Simulation summary

Calculations on the (112̄0) face of Mo₃NbTa (space group R3m) (6.8-Å-thick slab) with DFT (PBE) yield an electron work function of 4.62 eV.